compound & symmetry & method & lowest optical phonon at the zone centre (negative if imaginary) [cm⁻¹] \\
\hline
HgMg₄S₅ & I4̄ & PET-OMat-S+D3(BJ) (machine-learned potential) & 57.23 \\
Cu₉AuSn₂ & P4/mmm & r2SCAN meta-GGA & 63.56 \\